Simulation summary

crystal & space group & method & remark & heat of formation [eV per atom] \\
\hline
indium tin oxide In$_{4}$SnO$_{8}$ & C2/m, #12 & MS-PBEl & doubtful: it includes the strain energy of another functional's geometry & -1.46 \\
Ba$_{2}$Sb$_{2}$O$_{7}$ & Imma, #74 & LDA & doubtful: it includes the strain energy of another functional's geometry & -2.45 \\
Ga$_{2}$Al$_{5}$As$_{4}$Sb$_{3}$ & R3m, #160 & PBEsol & - & -0.25 \\
copper zirconium phosphide Cu$_{2}$ZrP$_{2}$ & P-3m1, #164 & vdW-DF3-opt2 & doubtful: it includes the strain energy of another functional's geometry & -0.69 \\
strontium tin selenide Sr$_{3}$SnSe$_{4}$ & Pm-3m, #221 & PBEsol & - & -1.65 \\
Cs3BS3 & P63/m & HSE06 & doubtful: it includes the strain energy of another functional's geometry & -1.12 \\
Y3Au2In & P4/mmm & r²SCAN+SOC & - & -0.85 \\
ZnScAlSe$_{3}$Te & P1, #1 & LDA & - & -0.85 \\
RbAgMgCl4 & I4mm & r2SCAN & - & -1.65 \\
Fe$_{3}$CoPt$_{2}$ intermetallic & P4/mmm, #123 & PBEsol & - & -0.11 \\
Ag5Pd & P-62m & PET-OMAD-S (machine-learned potential) & - & -0.02 \\
Mn$_{4}$BC & I422, #97 & LDA & - & -0.20 \\
copper mercury telluride Cu$_{2}$HgTe$_{2}$ & Pmmn, #59 & PET-OMat-S (machine-learned potential) & - & 0.05 \\
Sr2ScAg3 & P4/mmm & PET-OMat-S (machine-learned potential) & - & -0.24 \\
lutetium(III) telluride & P2$_{1}$/m, #11 & revTPSS & doubtful: it includes the strain energy of another functional's geometry & -1.45 \\
NbTiGeSi$_{3}$ & C2, #5 & PBEsol & - & -0.61 \\
Hf$_{3}$ZrPd$_{6}$Ag$_{2}$ intermetallic & I4mm, #107 & PBEsol & - & -0.67 \\
B2 WMo & Pm-3m & r2SCAN & - & -0.01 \\
Hg2Sn2BiAs3 & C2 & rSCAN & doubtful: it includes the strain energy of another functional's geometry & 0.01 \\
LiAgHgSiSe$_{3}$Te & P1, #1 & r²SCAN+rVV10 & doubtful: it includes the strain energy of another functional's geometry & -0.49 \\
CaH$_{4}$S$_{2}$Br$_{2}$ & C2/m, #12 & AM05 & - & -0.75 \\
ordered MgTe$_{0.25}$S$_{0.75}$ & Cm, #8 & HSE06 & - & -1.40 \\
TaMo5 & Cmmm & r²SCAN+SOC & - & -0.09 \\
tantalum titanium molybdenum sulfide TaTiMoS$_{6}$ & P3m1, #156 & HSE06+D3(BJ) & doubtful: it includes the strain energy of another functional's geometry & -1.18 \\